DFT results

Compound & Space group & System & Functional & Median heat-carrier MFP [nm] & Thermal-conductivity-weighted median phonon group velocity [km s⁻¹] & Median lifetime of heat-carrying phonons [ps] \\
\hline
AgAlGeS4 & I-4, no. 82 & T = 600 K & DFT-r2SCAN & 27 & 2.1 & 11 \\
diopside-type CaMgGe2O6 & - & T = 600 K & DFT-r2SCAN & 4.1 & 3.0 & 1.5 \\
MgSb & Pbca, no. 61 & T = 300 K & r2SCAN+rVV10 & 65 & 1.8 & 33 \\
Ni2WSe4 & I-42m & at 300 K & r2SCAN+rVV10 & 33 & 1.5 & 18 \\
Mn2CoGe & Imm2, no. 44 & T = 300 K & DFT-r2SCAN & 7.5 & 2.7 & 2.8 \\
monoclinic La2CoMnO6 & - & T = 600 K & r2SCAN+U & 16 & 2.9 & 5.1 \\
BaGaAsO & P63mc, no. 186 & T = 300 K & DFT-r2SCAN & 26 & 2.0 & 14 \\
Cu2CdSnSe2S2 & Fmm2 & at 300 K & DFT-r2SCAN & 220 & 2.1 & 92 \\
NaCuO2 & C2/m, no. 12 & T = 300 K & DFT-r2SCAN & 26 & 4.1 & 5.1 \\
SrAu2F8 & I422, no. 97 & T = 300 K & DFT-r2SCAN & 19 & 1.5 & 12 \\
zinc-blende GaN & F-43m & at 300 K & DFT-r2SCAN & 290 & 4.0 & 50 \\
Ga2Se2S & Imm2 & at 600 K & r2SCAN+rVV10 & 29 & 2.1 & 12 \\
TlYTe2 & R-3m, no. 166 & T = 300 K & r2SCAN+rVV10 & 15 & 1.6 & 9.1 \\
BaSrNF & R3m, no. 160 & T = 300 K & DFT-r2SCAN & 9.3 & 2.3 & 4.0 \\
MgFeSiO4 olivine & - & T = 600 K & r2SCAN+U & 8.3 & 3.8 & 2.1 \\
TeO2 & C2/c, no. 15 & T = 300 K & r2SCAN+rVV10 & 25 & 2.3 & 11 \\
Na2CaP4O12 & P4/nbm & at 600 K & DFT-r2SCAN & 2.9 & 2.8 & 1.2 \\
MoN2 & P63/mmc & at 300 K & DFT-r2SCAN & 210 & 5.3 & 40 \\
As2P & C2/m, no. 12 & T = 300 K & r2SCAN+rVV10 & 68 & 2.3 & 25 \\
SrNi3(CO3)4 & R32, no. 155 & T = 600 K & r2SCAN+U & 2.3 & 2.6 & 0.88 \\
SrZn(SO4)2 & R-3, no. 148 & T = 300 K & DFT-r2SCAN & 6.6 & 2.5 & 2.3 \\
Ag2GaAlO4 & P-3m1, no. 164 & T = 300 K & DFT-r2SCAN & 44 & 3.9 & 12 \\
Ba3V2O8 & R-3m, no. 166 & T = 300 K & DFT-r2SCAN & 2.6 & 2.0 & 1.4 \\
Mg3MnO2(BO3)2 & C2/m, no. 12 & T = 300 K & r2SCAN+U & 38 & 4.5 & 7.6 \\
ScP2S6 & R3, no. 146 & T = 300 K & r2SCAN+rVV10 & 33 & 2.4 & 13 \\
Ba2AlH7 & C2/c, no. 15 & T = 300 K & DFT-r2SCAN & 56 & 2.1 & 27 \\
BaGa2As2 & P21/c, no. 14 & T = 300 K & r2SCAN+rVV10 & 34 & 2.0 & 16 \\
Ca3Te2S & P-3m1, no. 164 & T = 600 K & r2SCAN+rVV10 & 15 & 2.1 & 6.9 \\
CdSc2S4 & Fd-3m, no. 227 & T = 300 K & DFT-r2SCAN & 110 & 2.6 & 36 \\
EuZrS3 & Pnma & at 300 K & DFT-r2SCAN & 18 & 2.4 & 9.7 \\
mitrofanovite Pt3Te4 & R-3m & at 300 K & r2SCAN+rVV10 & 52 & 1.7 & 25 \\
GaTaO4 & C2/m, no. 12 & T = 600 K & DFT-r2SCAN & 27 & 2.8 & 7.1 \\